Simulation summary

| formula | case | functional | q_Bader(Al), first atomic layer [e] | Bader charge of the Al atom (in the second atomic layer (a fourfold site next to one cation)) [e] | Bader charge of the Al atom (in the second atomic layer (a fourfold site next to two cations)) [e] | Bader charge of the Al atom (in the second atomic layer (a threefold site next to one cation)) [e] | net Bader charge on the Al atom, fourth atomic layer [e] | q_Bader(Al), sixth atomic layer [e] |
|---|---|---|---|---|---|---|---|---|
| GaP (001) (clean, 2x4 mixed-dimer reconstruction) | neutral Al atom on Ga's site, in-plane supercell area 2.36 nm² | r2SCAN+rVV10 | 1.66 | 2.04 | 1.72 | 1.68 | 2.18 | 2.21 |